Computed values

According to r²SCAN, Zr at the Σ3 (111)[1-10] symmetric tilt grain boundary in bcc Mo (substituting on the most compressed Mo site, one solute atom per 0.69 nm²) (remark: this method missed its lab check) has an energy change on moving the solute from a substitutional site in bulk Mo to the segregation site of 0.79 eV.